| crystal | space group | case | method | remark | result |
|---|---|---|---|---|---|
| Kr (krypton) | Im-3m | - | rVV10 | - | volume 42.7 Å³ per atom |
| Al2PSb | P3m1 | - | DFT (r2SCAN) | - | density 3.468 g/cm³; mean distance to the nearest neighbour 2.464 Å; lattice constant a 4.104 Å; lattice constant c 27.14 Å; mean distance from the Al site to its 4 nearest neighbours 2.528 Å |
| AsCdP | C2 | at 2 gigapascals | HSEsol | - | density of states within about 0.2 eV of the Fermi level 0.242 states/eV per atom |
| ordered Sc0.4In0.2Ga0.4N | P-1 | P-1 ordered phase, 44% dissimilar pairs | GAM | doubtful: it includes the strain energy of another functional's geometry | energy relative to the C2/m order -0.641 meV/atom |
| Be2Zn5S7 | R3m | - | PET-MAD-S 1.6 (machine-learned potential) | - | volume 18.1 Å³ per atom |
| Ag2O4SiZn | I-4 | - | DFT-PBEsol | - | onset of strong absorption (10 per μm) 3.383 eV; reflectance at 589 nm 13.47 %; refractive index at 589 nm 2.125; extinction coefficient at 589 nm 0.240; refractive index at 193 nm 2.172; extinction coefficient at 193 nm 0.799 |
| ScAl3BN5 | R3m | - | DFT (r2SCAN) | - | volume 10.3 Å³ per atom |
| GeO8Sb2Sr | C2/m | - | DFT (r2SCAN) | - | density 5.155 g/cm³; mean distance to the nearest neighbour 1.928 Å; lattice constant a 8.154 Å; lattice constant b 5.660 Å; lattice constant c 7.436 Å; β of the conventional cell 93.32 ° |